[r2SCAN+rVV10] NbAs2(20-1) (C2/m) grown on C(110) (Fd-3m): shortest interatomic distance across the interface = 2.02 Å
[r2SCAN+rVV10 with HSE06 band edges] MoS2/HfNBr van der Waals heterostructure: CBO (top layer relative to the bottom layer) = -0.145 eV
[r2SCAN+rVV10] Fm-3m LiF(100) on P63/mmc WSe2(0001): work of separation = 0.300 J/m2, shortest interatomic distance across the interface = 3.07 Å, dipole-induced potential shift at the interface = -0.109 eV
[a dielectric-dependent hybrid+SOC] β-Ga2O3/β-Al0.75In0.25GaO3 heterojunction grown on β-Ga2O3(−201) (remark: this method failed a lab check: barrier for holes): VBO (first layer relative to the second layer) = -0.0667 eV